DFT results

Calculations on SnF2 (P41212) (-0.8% uniaxial strain along [100]) with PET-OMat-S (machine-learned potential) yield a lowest optical phonon at the zone centre (negative if imaginary) of 34.72 cm⁻¹.

Calculations on zinc-blende indium(III) nitride (under uniaxial strain of -1.5% in the [110] direction) with PET-OMat-S (machine-learned potential) yield a lowest optical phonon at the zone centre (negative if imaginary) of 434.9 cm⁻¹.